Crystal & System & Theory & Zero-point correction to the activation barrier [eV] & Difference in zero-point energy between the separated products and the reactant state (products minus reactant) [eV] \\
\hline
alpha-cristobalite SiO$_2$ (101) surface, single silanol coverage 4.9 /nm² & reaction O-H* + O-WF5* → (O)2WF4* + HF (later ligand exchange; following O-H* + WF6 → O-WF5* + HF; the grafted W is bonded to one O of the surface), surface supercell of 1.63 nm² & r²SCAN+rVV10 & -0.01 & -0.09 \\